DFT results

## H interstitial at the Σ3 (111)[1-10] symmetric tilt grain boundary of CsCl-type RuAl, areal solute density 1.62 atoms/nm²
r2SCAN meta-GGA results
minimum H-Ru distance: 1.68 Å
minimum H-Al distance: 1.90 Å
Bader charge of the H solute: -0.52 e
Δδn (normal expansion, relative to clean GB): 0.03 Å